Compound, Space group, System, Functional, Remark, Result
Zn4AuPt3, P4/mmm, -, r2SCAN, -, density of states N(E) averaged over approximately EF ± 0.2 eV 0.227 states/eV per atom
Nb4TiGe3, I4/mcm, "(101) surface plane, film thickness 11.2 Å", PBEsol, -, density of states N(E) averaged over approximately EF ± 0.2 eV 0.721 states/eV per atom
Ag3Au, Cmcm, "(001) surface plane, film thickness 9.4 Å", TM, -, density of states N(E) averaged over approximately EF ± 0.2 eV 0.237 states/eV per atom
Zn5Cu4Pd, P4/mmm, "(110) surface plane, film thickness 8.3 Å", r2SCAN+D3(BJ), doubtful, density of states N(E) averaged over approximately EF ± 0.2 eV 0.408 states/eV per atom
Hf2Ge, I4/mcm, "(101) surface, 4.1 Å film", r2SCAN, -, density of states N(E) averaged over approximately EF ± 0.2 eV 0.947 states/eV per atom
YPd2Ga, -, "(100) film, about 7 Å thick, with Si for the outermost Ga", LDA, "doubtful: the average over energy may be far from the value at the Fermi level itself, and can even change the other way", density of states N(E) averaged over approximately EF ± 0.2 eV 0.719 states/eV per atom
AuScSi, P-6m2, "(11-20) surface plane, film thickness 8.4 Å", HSE06, -, density of states N(E) averaged over approximately EF ± 0.2 eV 0.365 states/eV per atom
Ta5Mo2, -, "(0001) film, about 13 Å thick ({111} on the underlying cubic axes)", PBEsol, -, density of states N(E) averaged over approximately EF ± 0.2 eV 1.144 states/eV per atom
Zn2AgZr, Fm-3m, "(110) surface plane, film thickness 9.0 Å", PBEsol, -, density of states N(E) averaged over approximately EF ± 0.2 eV 0.494 states/eV per atom
IrMnTaTi, F-43m, "(110) surface plane, film thickness 4.3 Å", rMS-RPBEl, -, density of states N(E) averaged over approximately EF ± 0.2 eV 0.820 states/eV per atom
PtCoSr2O6, I4/m, "(100) surface plane, film thickness 7.9 Å", LDA, -, density of states N(E) averaged over approximately EF ± 0.2 eV 0.668 states/eV per atom; spin polarization ratio near the Fermi energy -35.10 %; highest spin magnetic moment among all atomic sites 1.879 μB
VHfGe, P4/nmm, "(001) surface plane, film thickness 21.6 Å", HSE06, -, density of states N(E) averaged over approximately EF ± 0.2 eV 0.535 states/eV per atom
PdCo4, R-3m, "(11-20) surface plane, film thickness 7.6 Å", PBEsol, -, density of states N(E) averaged over approximately EF ± 0.2 eV 1.003 states/eV per atom; spin polarization ratio near the Fermi energy -70.39 %; highest spin magnetic moment among all atomic sites 1.961 μB
PtIrSi, F-43m, "(110) surface plane, film thickness 8.0 Å", vdW-DF, -, density of states N(E) averaged over approximately EF ± 0.2 eV 0.519 states/eV per atom
Ni2AsSe2, P63/mmc, -, LDA, -, density of states N(E) averaged over approximately EF ± 0.2 eV 0.549 states/eV per atom
Y3Si, Pnma, "(010) surface plane, film thickness 13.6 Å", HSE12s, -, density of states N(E) averaged over approximately EF ± 0.2 eV 0.877 states/eV per atom
Cu5Ni, P-3m1, -, PBEsol, -, density of states N(E) averaged over approximately EF ± 0.2 eV 0.452 states/eV per atom; spin polarization ratio near the Fermi energy -7.32 %; highest spin magnetic moment among all atomic sites 0.185 μB
La5NS4, I4/mmm, "(110) surface plane, film thickness 8.6 Å", HSE06, -, density of states N(E) averaged over approximately EF ± 0.2 eV 0.281 states/eV per atom
Al6CuPt3, P3m1, "(11-20) surface plane, film thickness 4.2 Å", r2SCAN+SOC, doubtful, density of states N(E) averaged over approximately EF ± 0.2 eV 0.396 states/eV per atom
PdNi2InSb, P3m1, -, PBEsol, -, density of states N(E) averaged over approximately EF ± 0.2 eV 0.533 states/eV per atom; shear modulus (VRH average) 49.99 GPa; E_Hill 134.1 GPa; elastic stiffness coefficient c11 214.4 GPa; elastic stiffness coefficient c12 140.1 GPa; elastic stiffness coefficient c13 81.25 GPa
Al2CuPtRu2, Cmmm, "(100) surface plane, film thickness 8.3 Å", LDA, -, density of states N(E) averaged over approximately EF ± 0.2 eV 1.019 states/eV per atom
BaZnInGa2, Imm2, -, LDA, -, density of states N(E) averaged over approximately EF ± 0.2 eV 0.383 states/eV per atom
Pd2TiSc, P4/mmm, -, r2SCAN, -, density of states N(E) averaged over approximately EF ± 0.2 eV 1.035 states/eV per atom; average electron speed at the Fermi level 3.435 10⁵ m/s
SnAlMg4, P4/mmm, "(101) surface plane, film thickness 11.6 Å", HSE06, doubtful, density of states N(E) averaged over approximately EF ± 0.2 eV 0.310 states/eV per atom
fluorite-type Sn2Pt, -, "(311) surface plane, film thickness 9.7 Å", PBEsol, -, density of states N(E) averaged over approximately EF ± 0.2 eV 0.417 states/eV per atom
Co6NbTi5, Immm, "(010) surface plane, film thickness 9.7 Å", PBEsol, -, density of states N(E) averaged over approximately EF ± 0.2 eV 0.956 states/eV per atom
Zn2Sr, -, "thin (10-11)-oriented layer, ≈14 Å thick, Sr → Eu substitution at the outermost Sr sites", HSE06, -, density of states N(E) averaged over approximately EF ± 0.2 eV 0.609 states/eV per atom; spin polarization ratio near the Fermi energy 3.68 %; highest spin magnetic moment among all atomic sites 7.067 μB
MoGeO2, R-3m, "(11-20) surface plane, film thickness 4.2 Å", r2SCAN, doubtful, density of states N(E) averaged over approximately EF ± 0.2 eV 0.372 states/eV per atom
Ni5Si2, Cccm, "(110) surface plane, film thickness 10.0 Å", HSE03, -, density of states N(E) averaged over approximately EF ± 0.2 eV 0.475 states/eV per atom
TaSi2C3, P3m1, "(11-20) surface, 4.2 Å film", r2SCAN, doubtful, density of states N(E) averaged over approximately EF ± 0.2 eV 0.372 states/eV per atom
MoW, -, "thin (111)-oriented layer, approximately 7 Å thick", PBEsol, -, density of states N(E) averaged over approximately EF ± 0.2 eV 0.851 states/eV per atom
Ni2BaGe, P63/mmc, -, PBEsol, -, density of states N(E) averaged over approximately EF ± 0.2 eV 0.785 states/eV per atom; shear modulus (VRH average) 29.63 GPa; E_Hill 78.65 GPa; elastic stiffness coefficient c11 171.3 GPa; elastic stiffness coefficient c12 67.38 GPa; elastic stiffness coefficient c13 31.13 GPa